Simulation summary

* CaPt3P (I4mm): BEEF-vdW density of states within about 0.2 eV of the Fermi level 0.656 states/eV per atom
* HfTi2Ru3 (P4/mmm, #123): PBEsol (remark: without LO-TO splitting) top optical phonon 351 cm⁻¹
* Na2CdSnO4 (I-4, #82): r²SCAN (remark: without LO-TO splitting) top optical phonon 661 cm⁻¹
* WPt2 (Immm), at 4 GPa: HISS volume 14.7 Å³ per atom